r²SCAN predicts that tetragonal AgMgSrSi₂ (I4̄m2) has a Sr 4d partial density of states at the Fermi level per eV per Sr atom of 0.18, an Ag 4d partial density of states at the Fermi level per eV per Ag atom of 0.053 and a Si 3p partial density of states at the Fermi level per eV per Si atom of 0.32.
r²SCAN gives Ba3Mg4Si4 (Immm) a Ba 5d partial density of states at the Fermi level per eV per Ba atom of 0.093 and a Si 3p partial density of states at the Fermi level per eV per Si atom of 0.076.
r²SCAN predicts that rhombohedral Ir₈Y₃Sr (R3m) has a Sr 4d partial density of states at the Fermi level per eV per Sr atom of 0.19, an Y 4d partial density of states at the Fermi level per eV per Y atom of 0.32 and an Ir 5d partial density of states at the Fermi level per eV per Ir atom of 0.89.
r²SCAN predicts that hexagonal FeZr₂Hf₆ (P6̄2m) has a Hf 5d partial density of states at the Fermi level per eV per Hf atom of 1.01, a Zr 4d partial density of states at the Fermi level per eV per Zr atom of 1.07 and a Fe 3d partial density of states at the Fermi level per eV per Fe atom of 0.60.
r²SCAN gives hexagonal Co₃UB₂ (P6/mmm) a U 6d partial density of states at the Fermi level per eV per U atom of 0.11, a U 5f partial density of states at the Fermi level per eV per U atom of 0.86, a Co 3d partial density of states at the Fermi level per eV per Co atom of 0.37 and a B 2p partial density of states at the Fermi level per eV per B atom of 0.10.
r²SCAN gives Mn2Au6Al (P42/mnm) a Mn 3d partial density of states at the Fermi level per eV per Mn atom of 0.24, an Au 5d partial density of states at the Fermi level per eV per Au atom of 0.057 and an Al 3p partial density of states at the Fermi level per eV per Al atom of 0.33.
r²SCAN predicts that hexagonal TaScB₄ (P6/mmm) has a Sc 3d partial density of states at the Fermi level per eV per Sc atom of 0.22, a Ta 5d partial density of states at the Fermi level per eV per Ta atom of 0.35 and a B 2p partial density of states at the Fermi level per eV per B atom of 0.052.
r²SCAN gives orthorhombic RhEu₃ (Pnma) a Eu 5d partial density of states at the Fermi level per eV per Eu atom of 0.52, a Eu 4f partial density of states at the Fermi level per eV per Eu atom of 0.42 and a Rh 4d partial density of states at the Fermi level per eV per Rh atom of 0.29.